Relaxed structures from a DFT study of N on O's site near the interface of SiO2 on the polar faces of GaN

They can include metastable forms and reference structures, such as a clean host or a free molecule. Learned potentials proposed many of the starting structures, and made any amorphous part.

A periodic cell (Ga79H6N76O72Si33, charge +1), relaxed in r2SCAN:
266
Lattice="11.4786 0 0 -0.4415 11.4701 0 0.483 -0.349 25.1699" pbc="T T T"
N 2.281 8.874 0.415
N 8.424 7.252 0.519
N 4.572 11.156 0.597
N 9.364 4.217 0.697
N 3.204 5.762 0.716
N 0.096 6.508 0.717
N 5.382 8.051 0.685
N 1.873 0.486 0.822
N 0.994 3.494 0.844
N 6.234 4.916 0.75
N 10.692 9.596 0.807
N 7.699 10.383 0.814
N 10.296 1.213 0.894
N 7.185 1.956 0.891
N 4.098 2.754 0.973
Ga 4.046 9.387 1.214
Ga 7.999 5.465 1.276
Ga 1.863 7.093 1.263
Ga 10.236 7.77 1.255
Ga 7.166 8.589 1.34
Ga 1.014 10.116 1.306
Ga 6.741 0.147 1.382
Ga 3.698 0.916 1.356
Ga 8.964 2.461 1.436
Ga 2.747 4.024 1.44
Ga 11.107 4.764 1.367
Ga 4.979 6.236 1.374
Ga 0.549 1.726 1.492
Ga 5.869 3.216 1.528
Ga 9.433 10.915 1.486
N 1.888 7.073 3.243
N 10.241 7.802 3.24
N 4.08 9.346 3.213
N 6.746 0.145 3.34
N 3.668 0.914 3.331
N 11.138 4.746 3.322
N 8.053 5.52 3.259
N 4.98 6.282 3.312
N 7.179 8.565 3.283
N 1.011 10.095 3.268
N 0.575 1.699 3.412
N 8.947 2.46 3.386
N 5.865 3.215 3.44
N 2.758 4.002 3.372
N 9.407 10.869 3.408
Ga 3.208 5.798 3.944
Ga 0.112 6.548 3.901
Ga 8.499 7.285 3.938
Ga 5.402 8.076 3.924
Ga 2.339 8.841 3.924
Ga 10.733 9.566 3.944
Ga 1.903 0.399 3.964
Ga 10.282 1.191 4.025
Ga 7.188 1.923 4.013
Ga 4.08 2.703 3.999
Ga 0.992 3.494 3.999
Ga 9.367 4.261 3.968
Ga 6.31 5.022 3.983
Ga 7.629 10.342 3.977
Ga 4.538 11.103 3.958
N 1.897 0.397 5.921
N 4.088 2.708 5.948
N 1 3.476 5.934
N 9.372 4.253 5.92
N 6.31 5.018 5.931
N 3.233 5.785 5.889
N 0.129 6.54 5.874
N 8.507 7.29 5.901
N 5.428 8.069 5.895
N 2.353 8.845 5.887
N 10.748 9.575 5.899
N 7.642 10.339 5.931
N 4.552 11.104 5.923
N 10.292 1.177 5.974
N 7.185 1.928 5.95
Ga 3.659 0.908 6.548
Ga 2.764 4.012 6.537
Ga 11.147 4.751 6.524
Ga 1.91 7.057 6.502
Ga 10.273 7.807 6.534
Ga 6.762 0.142 6.573
Ga 0.596 1.683 6.572
Ga 8.949 2.46 6.554
Ga 5.87 3.229 6.557
Ga 8.061 5.521 6.597
Ga 4.991 6.289 6.568
Ga 7.193 8.561 6.571
Ga 4.114 9.326 6.573
Ga 1.02 10.092 6.569
Ga 9.419 10.836 6.558
N 1.942 7.058 8.433
N 6.782 0.142 8.53
N 3.664 0.91 8.503
N 0.622 1.675 8.546
N 8.945 2.446 8.491
N 5.87 3.229 8.508
N 2.752 4.026 8.476
N 11.145 4.731 8.47
N 5.01 6.281 8.533
N 10.273 7.807 8.489
N 7.213 8.561 8.537
N 1.031 10.094 8.548
N 9.447 10.822 8.514
N 8.055 5.508 8.567
N 4.137 9.321 8.552
Ga 0.171 6.535 8.997
Ga 10.283 1.169 9.061
Ga 4.072 2.737 9.055
Ga 1.009 3.499 9.129
Ga 4.565 11.137 9.126
Ga 1.939 0.386 9.203
Ga 7.184 1.945 9.15
Ga 9.388 4.214 9.15
Ga 6.284 4.989 9.236
Ga 3.235 5.788 9.164
Ga 8.526 7.288 9.2
Ga 5.477 8.035 9.204
Ga 2.347 8.804 9.157
Ga 10.763 9.549 9.21
Ga 7.685 10.341 9.182
N 4.016 2.766 10.941
N 0.244 6.528 10.867
N 10.297 1.168 10.973
N 7.157 1.943 11.105
N 0.963 3.49 11.141
N 9.382 4.176 11.101
N 3.254 5.784 11.087
N 2.385 8.817 11.119
N 7.75 10.36 11.127
N 4.556 11.158 11.104
N 8.531 7.265 11.187
N 5.505 8.057 11.228
N 10.817 9.476 11.225
N 1.964 0.401 11.308
N 6.243 4.957 11.252
Ga 0.549 1.664 11.501
Ga 4.15 9.35 11.481
Ga 11.133 4.846 11.59
Ga 10.371 7.606 11.647
Ga 6.817 0.148 11.731
Ga 3.784 1.055 11.74
Ga 8.952 2.383 11.736
Ga 5.751 3.12 11.715
Ga 9.542 10.86 11.732
Ga 2.766 4.025 11.774
Ga 8.043 5.444 11.776
Ga 1.916 7.004 11.788
Ga 4.94 6.274 11.937
Ga 7.286 8.613 11.902
Ga 1.086 10.027 11.963
O 10.688 5.976 13.075
O 4.888 2.03 13.201
O 10.721 -0.074 13.349
H 2.739 3.935 13.299
H 1.713 6.909 13.296
O 8.863 1.809 13.463
O 6.126 11.206 13.452
O 8.202 5.334 13.575
O 7.414 8.906 13.712
O 1.394 9.699 13.733
O 4.805 6.357 13.762
Si 9.655 5.476 14.229
Si 9.717 0.747 14.332
Si 6.97 10.281 14.457
Si 4.958 2.393 14.804
O 6.069 3.596 14.887
O 10.102 4.069 14.868
O 3.184 8.059 14.936
Si 2.343 9.433 14.99
O 8.293 11.091 15.021
Si 3.952 6.64 15.097
O 3.414 10.657 15.055
O 3.515 2.884 15.348
O 2.829 5.46 15.314
O 9.77 6.627 15.371
O 10.579 1.549 15.462
O 0.968 3.438 15.634
O 5.437 1.155 15.718
O 5.953 10.108 15.728
Si 10.885 3.085 15.88
Si 2.47 3.993 15.903
Si 4.666 11.061 16.007
O 7.456 5.716 16.099
Si 6.778 4.217 16.204
O 1.53 9.393 16.418
O 4.859 6.74 16.482
Si 8.629 6.789 16.478
O 8.369 8.408 16.591
O 10.52 10.196 16.688
O 7.849 3.141 16.757
O 5.602 4.389 17.316
Si 9.12 9.651 17.255
O 10.337 3.275 17.422
O 2.543 4.112 17.497
Si 0.451 9.878 17.471
O 4.214 10.885 17.544
Si 5.266 5.902 17.827
O 8.075 10.731 17.756
Si 8.835 3.077 18.047
O 9.14 6.408 17.964
O 0.97 11.109 18.399
N 11.382 8.605 18.579
O 6.599 6.338 18.701
O 8.679 1.654 18.814
Si 2.667 4.968 18.841
O 4.003 5.894 18.829
O 9.914 9.071 18.829
Si 8.043 0.184 19.016
O 1.375 5.979 18.975
Si 4.889 -0.13 19.075
O 8.365 4.241 19.098
Si 8.114 5.85 19.098
O 6.467 0.227 19.228
O 4.038 1.234 19.351
Si 0.779 7.362 19.595
O 2.871 3.807 19.946
Si 1.278 0.03 19.99
O 2.089 8.193 20.041
O 4.034 10.048 19.991
O 8.256 10.799 20.247
O 1.666 1.561 20.284
Si 3.156 2.252 20.297
Si 9.655 10.037 20.332
O 10.779 11.155 20.396
O 8.551 6.529 20.499
O 11.2 6.888 20.721
Si 2.823 9.407 20.863
O 1.729 10.593 20.966
Si 9.746 7.216 21.344
O 9.641 8.842 21.366
O 3.983 2.341 21.675
O 5.29 0.095 22.326
O 3.158 8.842 22.342
Si 4.813 1.551 22.805
O 9.62 6.727 22.877
O 5.65 9.002 23.408
O 4.913 4.51 23.505
O 11.049 4.604 23.525
O 1.078 7.672 23.504
O 6.049 2.271 23.574
O 9.76 2.251 23.608
O 8.347 4.439 23.629
O 2.31 5.064 23.553
O 1.094 1.179 23.694
O 6.931 6.602 23.657
Si 2.284 8.696 23.738
O 7.757 -0.226 23.763
O 4.231 6.943 23.797
O 8.302 8.668 23.754
O 1.726 10.231 23.805
O 9.879 10.679 23.767
Ga 5.562 10.752 23.773
O 3.662 1.132 23.933
Ga 0.745 5.912 23.935
Si 9.775 3.79 24.044
Ga 6.592 4.036 23.979
Si 8.478 7.085 23.97
Ga 10.834 0.913 24.099
Si 3.757 5.404 24.092
Si 5.69 7.598 24.089
Si 2.31 0.309 24.234
Si 8.417 10.196 24.214
H 7.638 1.582 25.035
H 1.49 3.1 24.99
H 11.118 9.356 24.96
H 4.654 2.427 25.128

A periodic cell (Ga79H6N76O72Si33, charge -1), relaxed in r2SCAN:
266
Lattice="11.4786 0 0 -0.4415 11.4701 0 0.483 -0.349 25.1699" pbc="T T T"
N 2.288 8.875 0.435
N 8.445 7.219 0.511
N 4.583 11.127 0.598
N 9.364 4.198 0.699
N 6.234 4.899 0.744
N 3.207 5.755 0.711
N 0.099 6.499 0.699
N 5.398 8.028 0.683
N 1.877 0.482 0.848
N 0.996 3.488 0.844
N 10.695 9.579 0.827
N 7.711 10.368 0.843
N 10.302 1.205 0.904
N 7.183 1.942 0.896
N 4.095 2.741 0.959
Ga 1.859 7.084 1.245
Ga 10.239 7.75 1.244
Ga 4.058 9.363 1.209
Ga 3.708 0.899 1.337
Ga 11.107 4.761 1.345
Ga 7.999 5.45 1.261
Ga 7.186 8.563 1.318
Ga 1.014 10.109 1.312
Ga 6.746 0.127 1.373
Ga 8.964 2.446 1.43
Ga 2.748 4.017 1.426
Ga 4.982 6.221 1.364
Ga 0.551 1.723 1.493
Ga 5.865 3.203 1.519
Ga 9.442 10.906 1.489
N 1.881 7.061 3.238
N 10.235 7.79 3.239
N 4.077 9.331 3.215
N 6.738 0.134 3.338
N 3.666 0.905 3.324
N 11.131 4.738 3.31
N 8.043 5.51 3.254
N 4.971 6.27 3.308
N 7.175 8.55 3.275
N 1.006 10.086 3.277
N 0.569 1.693 3.416
N 8.936 2.451 3.385
N 5.853 3.205 3.434
N 2.752 3.992 3.362
N 9.403 10.859 3.414
Ga 3.2 5.786 3.938
Ga 0.104 6.537 3.894
Ga 8.492 7.275 3.931
Ga 5.399 8.063 3.916
Ga 2.333 8.829 3.921
Ga 10.728 9.553 3.94
Ga 1.899 0.392 3.957
Ga 10.274 1.184 4.018
Ga 7.175 1.913 4.003
Ga 4.068 2.693 3.995
Ga 0.984 3.491 3.988
Ga 9.361 4.254 3.956
Ga 6.3 5.011 3.975
Ga 7.62 10.328 3.965
Ga 4.53 11.093 3.951
N 1.883 0.391 5.912
N 7.159 1.924 5.941
N 4.064 2.703 5.947
N 0.984 3.473 5.921
N 9.357 4.254 5.909
N 6.29 5.011 5.924
N 3.216 5.771 5.887
N 0.112 6.53 5.868
N 8.491 7.285 5.896
N 5.412 8.058 5.889
N 2.337 8.837 5.885
N 10.734 9.565 5.894
N 7.621 10.331 5.922
N 4.533 11.099 5.916
N 10.273 1.172 5.965
Ga 8.925 2.46 6.533
Ga 11.134 4.74 6.525
Ga 1.893 7.045 6.496
Ga 10.257 7.798 6.531
Ga 9.402 10.826 6.54
Ga 6.741 0.137 6.566
Ga 3.64 0.901 6.551
Ga 0.582 1.682 6.559
Ga 5.844 3.225 6.554
Ga 2.737 4.003 6.553
Ga 8.039 5.517 6.589
Ga 4.97 6.281 6.57
Ga 7.174 8.554 6.567
Ga 4.1 9.32 6.564
Ga 1.002 10.089 6.567
N 1.917 7.045 8.421
N 6.752 0.142 8.523
N 3.634 0.905 8.501
N 0.595 1.673 8.514
N 8.908 2.456 8.459
N 5.832 3.234 8.501
N 2.707 4.013 8.495
N 11.13 4.718 8.468
N 4.976 6.278 8.534
N 10.25 7.8 8.484
N 7.184 8.559 8.533
N 4.118 9.32 8.534
N 1.004 10.096 8.543
N 9.423 10.812 8.488
N 8.019 5.512 8.553
Ga 10.257 1.176 9.011
Ga 0.148 6.524 8.997
Ga 7.152 1.952 9.133
Ga 4.039 2.731 9.067
Ga 9.361 4.223 9.125
Ga 2.327 8.796 9.127
Ga 4.533 11.133 9.129
Ga 1.897 0.403 9.223
Ga 0.964 3.462 9.186
Ga 6.25 4.989 9.246
Ga 3.202 5.776 9.18
Ga 8.5 7.286 9.199
Ga 5.445 8.033 9.21
Ga 10.736 9.545 9.204
Ga 7.663 10.344 9.165
N 10.222 1.185 10.884
N 3.978 2.762 10.95
N 0.215 6.523 10.86
N 7.115 1.96 11.08
N 9.346 4.207 11.059
N 3.214 5.768 11.103
N 2.364 8.795 11.062
N 7.732 10.369 11.109
N 4.524 11.152 11.111
N 0.889 3.43 11.207
N 8.499 7.27 11.174
N 5.47 8.059 11.227
N 10.78 9.487 11.243
N 1.921 0.415 11.265
N 6.2 4.962 11.259
Ga 4.106 9.345 11.5
Ga 11.095 4.843 11.603
Ga 6.792 0.162 11.703
Ga 0.421 1.57 11.712
Ga 8.914 2.418 11.664
Ga 5.709 3.122 11.739
Ga 10.34 7.591 11.677
Ga 9.53 10.911 11.678
Ga 3.74 1.05 11.751
Ga 2.707 4.001 11.797
Ga 8.007 5.449 11.771
Ga 1.883 7.008 11.785
Ga 7.259 8.621 11.885
Ga 1.094 10.04 11.891
Ga 4.896 6.278 11.977
O 10.621 6.038 13.047
O 10.985 0.348 13.169
O 4.88 2.042 13.209
H 2.722 3.935 13.319
H 1.67 6.963 13.293
O 6.66 -0.158 13.441
O 8.952 1.994 13.423
O 8.185 5.279 13.553
O 1.576 9.797 13.594
O 7.407 8.937 13.672
O 4.771 6.434 13.793
Si 9.844 0.935 14.25
Si 9.602 5.57 14.248
Si 7.091 10.358 14.401
O 8.527 11.114 14.708
Si 4.962 2.426 14.821
O 6.058 3.644 14.862
O 3.609 10.637 14.939
O 10.15 4.244 14.961
O 3.114 8.088 14.976
Si 2.389 9.542 14.957
Si 3.907 6.693 15.148
O 3.507 2.91 15.325
O 2.822 5.476 15.305
O 9.622 6.829 15.255
O 10.595 1.685 15.459
O 5.45 1.206 15.749
O 0.986 3.505 15.697
O 6.138 10.252 15.714
Si 10.9 3.205 15.948
Si 2.5 4.024 15.946
O 7.376 5.847 16.01
Si 4.765 11.08 15.988
Si 6.785 4.323 16.156
O 1.468 9.764 16.22
Si 8.529 6.954 16.434
O 4.784 6.777 16.548
O 8.202 8.53 16.627
O 7.908 3.295 16.689
O 10.481 9.976 16.879
O 5.634 4.44 17.294
O 10.342 3.335 17.477
O 2.659 4.113 17.521
Si 0.508 9.614 17.527
Si 9.029 9.661 17.485
O 4.263 10.791 17.493
O 8.077 10.969 17.681
Si 5.273 5.926 17.869
O 9.114 6.451 17.85
Si 8.807 3.19 18.049
N 0.575 8.204 18.323
O 0.926 10.953 18.447
O 6.612 6.425 18.687
O 8.542 1.811 18.828
Si 2.751 4.85 18.947
O 4.083 5.792 18.939
Si 4.88 -0.231 19.044
Si 8.006 0.293 19.009
O 9.278 9.153 19.007
O 8.348 4.354 19.088
Si 8.15 5.969 19.06
O 6.417 0.237 19.193
O 3.99 1.099 19.318
O 1.466 5.733 19.277
Si 1.014 7.293 19.582
O 2.94 3.607 19.946
Si 1.206 -0.164 20.008
O 4.035 9.977 20.005
Si 3.128 2.06 20.306
Si 9.443 10.065 20.337
O 1.656 1.364 20.368
O 2.334 7.883 20.401
O 8.172 11.072 20.354
O 10.704 11.064 20.439
O 8.626 6.599 20.461
O 11.289 7.04 20.738
Si 2.865 9.298 20.931
O 1.668 10.382 20.984
Si 9.823 7.332 21.289
O 9.515 8.921 21.47
O 3.971 2.197 21.686
O 5.38 0.048 22.316
O 3.257 9.004 22.513
Si 4.842 1.471 22.804
O 9.667 6.741 22.838
O 5.755 8.958 23.397
O 4.907 4.468 23.51
O 11.065 4.571 23.549
O 1.108 7.669 23.523
O 6.042 2.237 23.598
O 9.758 2.224 23.625
O 8.353 4.409 23.629
O 2.313 5.054 23.561
O 1.121 1.228 23.749
O 6.974 6.562 23.658
O 7.783 -0.238 23.814
O 4.277 6.914 23.791
O 8.323 8.643 23.828
Si 2.266 8.734 23.77
Ga 5.598 10.693 23.761
O 9.913 10.659 23.83
O 3.709 1 23.947
Ga 0.74 5.916 23.881
Si 8.53 7.058 23.93
O 1.575 10.215 23.885
Si 9.78 3.767 24.041
Ga 6.594 4.009 23.96
Ga 10.855 0.9 24.09
Si 3.765 5.392 24.078
Si 5.734 7.56 24.078
Si 8.444 10.176 24.237
Si 2.3 0.288 24.253
H 7.634 1.562 25.039
H 1.486 3.083 24.99
H 11.128 9.352 24.979
H 4.666 2.417 25.114

A periodic cell (Ga79H6N76O72Si33, net moment 1 μB), relaxed in r2SCAN:
266
Lattice="11.4786 0 0 -0.4415 11.4701 0 0.483 -0.349 25.1699" pbc="T T T"
N 2.3 8.86 0.425
N 8.455 7.213 0.509
N 4.592 11.124 0.604
N 9.378 4.193 0.697
N 6.247 4.891 0.745
N 3.218 5.743 0.716
N 0.114 6.491 0.713
N 5.406 8.02 0.685
N 1.887 0.471 0.839
N 1.006 3.478 0.846
N 10.707 9.574 0.821
N 7.719 10.363 0.841
N 10.311 1.197 0.901
N 7.194 1.935 0.896
N 4.107 2.733 0.966
Ga 4.067 9.357 1.215
Ga 3.716 0.893 1.35
Ga 8.011 5.442 1.267
Ga 1.876 7.074 1.26
Ga 10.25 7.746 1.252
Ga 7.193 8.558 1.325
Ga 1.027 10.099 1.312
Ga 6.757 0.123 1.385
Ga 8.975 2.441 1.434
Ga 2.759 4.006 1.437
Ga 11.119 4.75 1.359
Ga 4.993 6.211 1.371
Ga 0.561 1.712 1.495
Ga 5.877 3.195 1.524
Ga 9.452 10.898 1.492
N 1.893 7.055 3.245
N 10.246 7.784 3.241
N 4.087 9.326 3.216
N 6.748 0.128 3.344
N 3.674 0.898 3.329
N 11.142 4.731 3.317
N 8.055 5.504 3.256
N 4.982 6.264 3.312
N 7.185 8.544 3.277
N 1.018 10.079 3.275
N 0.579 1.685 3.416
N 8.948 2.445 3.386
N 5.864 3.199 3.437
N 2.761 3.986 3.368
N 9.414 10.853 3.415
Ga 3.211 5.779 3.946
Ga 0.115 6.531 3.901
Ga 8.502 7.269 3.935
Ga 5.408 8.057 3.921
Ga 2.343 8.824 3.927
Ga 10.739 9.548 3.944
Ga 1.907 0.384 3.963
Ga 10.285 1.178 4.022
Ga 7.187 1.908 4.009
Ga 4.079 2.687 4.001
Ga 0.995 3.482 3.995
Ga 9.371 4.248 3.962
Ga 6.311 5.005 3.98
Ga 7.632 10.323 3.97
Ga 4.539 11.087 3.958
N 1.891 0.385 5.917
N 7.171 1.919 5.945
N 0.994 3.466 5.927
N 9.368 4.249 5.913
N 6.301 5.007 5.927
N 3.225 5.767 5.893
N 0.123 6.526 5.875
N 8.502 7.281 5.899
N 5.422 8.054 5.893
N 2.347 8.833 5.89
N 10.745 9.561 5.898
N 7.632 10.327 5.925
N 4.542 11.094 5.922
N 10.283 1.167 5.969
N 4.074 2.698 5.951
Ga 8.936 2.456 6.537
Ga 11.145 4.736 6.53
Ga 1.903 7.042 6.503
Ga 10.268 7.794 6.535
Ga 9.412 10.822 6.544
Ga 6.752 0.132 6.567
Ga 3.648 0.896 6.555
Ga 0.592 1.676 6.565
Ga 5.855 3.22 6.556
Ga 2.747 3.999 6.555
Ga 8.05 5.513 6.591
Ga 4.98 6.276 6.571
Ga 7.184 8.55 6.569
Ga 4.109 9.315 6.571
Ga 1.013 10.084 6.574
N 1.927 7.046 8.431
N 6.763 0.138 8.525
N 3.641 0.902 8.507
N 0.605 1.669 8.523
N 8.919 2.454 8.465
N 5.842 3.229 8.504
N 2.716 4.011 8.497
N 11.139 4.715 8.475
N 4.987 6.273 8.536
N 10.261 7.798 8.49
N 7.196 8.556 8.534
N 4.125 9.315 8.545
N 9.433 10.81 8.495
N 8.03 5.508 8.556
N 1.015 10.092 8.552
Ga 10.267 1.173 9.016
Ga 0.158 6.521 9.001
Ga 7.162 1.948 9.132
Ga 4.048 2.729 9.064
Ga 9.371 4.22 9.13
Ga 2.333 8.795 9.143
Ga 4.543 11.131 9.126
Ga 1.906 0.397 9.229
Ga 0.975 3.46 9.187
Ga 6.261 4.985 9.241
Ga 3.212 5.773 9.179
Ga 8.51 7.283 9.198
Ga 5.458 8.027 9.206
Ga 10.746 9.543 9.207
Ga 7.673 10.34 9.166
N 10.232 1.184 10.894
N 3.985 2.76 10.948
N 0.225 6.522 10.867
N 7.124 1.957 11.081
N 9.355 4.206 11.07
N 3.224 5.767 11.102
N 2.373 8.8 11.093
N 7.74 10.367 11.114
N 4.534 11.152 11.109
N 0.9 3.43 11.212
N 8.509 7.268 11.176
N 5.484 8.053 11.227
N 10.79 9.487 11.249
N 1.928 0.407 11.286
N 6.212 4.959 11.258
Ga 4.128 9.343 11.484
Ga 11.104 4.843 11.605
Ga 6.799 0.16 11.699
Ga 3.747 1.048 11.741
Ga 0.432 1.573 11.707
Ga 8.92 2.416 11.667
Ga 5.718 3.12 11.727
Ga 10.349 7.595 11.671
Ga 9.537 10.907 11.679
Ga 2.718 4 11.795
Ga 8.015 5.449 11.771
Ga 1.893 7.001 11.789
Ga 7.272 8.617 11.884
Ga 1.095 10.035 11.919
Ga 4.908 6.273 11.963
O 10.631 6.041 13.056
O 10.965 0.33 13.186
O 4.883 2.042 13.206
H 2.737 3.942 13.32
H 1.682 6.942 13.298
O 6.65 -0.165 13.44
O 8.939 1.99 13.431
O 8.18 5.308 13.562
O 7.416 8.935 13.677
O 1.472 9.776 13.666
O 4.776 6.418 13.786
Si 9.604 5.579 14.244
Si 9.827 0.929 14.253
Si 7.081 10.354 14.396
O 8.503 11.12 14.744
Si 4.963 2.424 14.809
O 6.057 3.643 14.865
O 3.576 10.64 14.933
O 10.136 4.246 14.962
O 3.118 8.079 14.968
Si 2.386 9.521 14.952
Si 3.917 6.682 15.131
O 3.512 2.903 15.335
O 2.824 5.476 15.325
O 9.629 6.827 15.275
O 10.581 1.678 15.47
O 5.448 1.2 15.738
O 0.98 3.498 15.676
O 6.115 10.233 15.706
Si 10.892 3.204 15.935
Si 2.493 4.014 15.932
O 7.377 5.842 16.033
Si 4.754 11.079 15.966
Si 6.779 4.315 16.157
O 1.546 9.688 16.313
Si 8.529 6.945 16.44
O 4.789 6.788 16.536
O 7.901 3.289 16.697
O 8.2 8.525 16.654
O 10.467 9.977 16.787
O 5.622 4.439 17.292
O 10.348 3.349 17.473
O 2.619 4.095 17.519
Si 0.449 9.702 17.474
Si 9.018 9.683 17.457
O 4.244 10.8 17.475
O 8.062 10.967 17.673
Si 5.266 5.93 17.85
O 9.115 6.47 17.871
Si 8.816 3.197 18.043
N 0.477 8.155 18.231
O 0.831 10.923 18.498
O 6.596 6.426 18.684
O 8.57 1.812 18.823
Si 2.75 4.844 18.925
O 4.056 5.811 18.908
Si 4.868 -0.191 19.012
Si 7.99 0.315 18.99
O 9.453 9.237 18.969
O 8.348 4.356 19.086
Si 8.129 5.964 19.057
O 6.402 0.289 19.159
O 1.452 5.752 19.243
O 3.959 1.128 19.273
Si 0.986 7.262 19.603
O 2.929 3.638 19.961
O 4.029 10.023 19.986
Si 1.176 -0.119 20.065
O 2.302 7.989 20.214
Si 3.136 2.084 20.302
Si 9.444 10.112 20.349
O 8.139 11.056 20.32
O 1.653 1.401 20.358
O 8.591 6.616 20.453
O 10.685 11.125 20.528
O 11.226 7.117 20.66
Si 2.869 9.341 20.907
O 1.66 10.408 20.989
Si 9.76 7.356 21.296
O 9.468 8.943 21.45
O 4.005 2.192 21.657
O 5.353 0.027 22.337
O 3.239 8.916 22.44
Si 4.852 1.472 22.806
O 9.657 6.753 22.82
O 5.725 8.956 23.404
O 4.917 4.457 23.512
O 11.062 4.593 23.535
O 1.118 7.652 23.501
O 6.068 2.23 23.575
O 9.78 2.229 23.614
O 8.366 4.416 23.629
O 2.325 5.042 23.557
O 1.122 1.192 23.726
O 6.972 6.56 23.653
O 7.791 -0.248 23.798
O 4.277 6.903 23.794
O 8.319 8.636 23.823
Si 2.292 8.704 23.76
O 9.916 10.649 23.819
Ga 5.605 10.694 23.783
O 3.702 1.048 23.942
Ga 0.761 5.902 23.921
Si 8.526 7.05 23.939
O 1.658 10.209 23.85
Si 9.793 3.769 24.042
Ga 6.607 4.002 23.966
Ga 10.857 0.892 24.095
Si 3.776 5.377 24.088
Si 5.733 7.556 24.084
Si 2.318 0.286 24.249
Si 8.448 10.169 24.239
H 7.645 1.554 25.039
H 1.5 3.077 24.992
H 11.133 9.344 24.974
H 4.665 2.409 25.121
